DFT results

HfZrO4 (Pc, #7), Al at the Zr position paired with Ta at the Hf position, polar orthorhombic phase, Hf and Zr in alternate (001) planes, charge +1, spin 1/2, about C1 symmetry, nucleus: Hf with 7 O at 2.01 to 2.32 Å, 2.32 Å from the atom with the most spin by DD-PBE0 on HSE06 geometries (remark: hardly checked against measurements for such a metal; a lower, rearranged state exists; the isotropic part lacks core polarization) -> A_iso(¹⁷⁷Hf) -10.4 MHz, axial part (A∥ − A_iso)/2 of the ¹⁷⁷Hf hyperfine tensor -0.18 MHz
HfO2 (Pca21), Si on Hf's site next to interstitial H, charge 0, spin 1/2, about C1 symmetry, nucleus: Hf with 7 O at 2.09 to 2.28 Å, 3.29 Å from the atom with the most spin by HSE06 (remark: this charge is never the stable one; the electron may be partly the host's own; the isotropic part lacks core polarization) -> A_iso(¹⁷⁷Hf) 7.08 MHz, axial part (A∥ − A_iso)/2 of the ¹⁷⁷Hf hyperfine tensor 0.62 MHz
HfSiO4 (I41/amd), B on Si's site next to Si on Hf's site, charge 0, spin 1/2, about C1 symmetry, nucleus: Hf with 8 O at 2.00 to 2.49 Å, 2.49 Å from the atom with the most spin by HSE06 (remark: a lower, rearranged state exists; the isotropic part lacks core polarization) -> A_iso(¹⁷⁷Hf) -12.5 MHz, axial part (A∥ − A_iso)/2 of the ¹⁷⁷Hf hyperfine tensor -0.57 MHz
alpha-quartz GeO2 (P3121, #152), Hf at the Ge position paired with N at the O position, charge +1, spin 1, about C1 symmetry, nucleus: Hf with 4 O at 1.90 to 2.27 Å and 1 N at 2.35 Å, part of the defect, 2.35 Å from the atom with the most spin by DD-PBE0 on HSE06 geometries (remark: the isotropic part lacks core polarization) -> A_iso(¹⁷⁷Hf) -15.1 MHz, axial part (A∥ − A_iso)/2 of the ¹⁷⁷Hf hyperfine tensor -0.40 MHz